Simulation summary

According to optB86b-vdW, a neutral nitrogen vacancy defect in Ti4AuSbN2 (space group P-6m2) (32-atom supercell) has a near-Fermi-level density of states (DOS, window half-width ≈ 0.4 eV) of 0.741 states/eV per atom.

According to DFT (r2SCAN), a neutral cobalt antisite on the hafnium site (20-fold site) in intermetallic Hf3Co7Ni2 (space group C2/m) (36-atom supercell) has a near-Fermi-level density of states (DOS, window half-width ≈ 0.4 eV) of 0.882 states/eV per atom, a spin polarization near E_F of -46.41 %, a cell spin magnetic moment of 29.02 Bohr magnetons and a maximum atom-resolved spin moment of 1.998 Bohr magnetons.